Crystal & Space group & Method & Overall share of the conduction edge's spins on one axis in r2SCAN [%] & Valley splitting of the valence edge in r2SCAN [meV] \\
\hline
BaPbZr$_{2}$O$_{6}$ & R3 & r2SCAN with spin-orbit coupling & 50 & 4 \\
GaSeBr & P3m1 & r2SCAN with spin-orbit coupling & 50 & 0.000 \\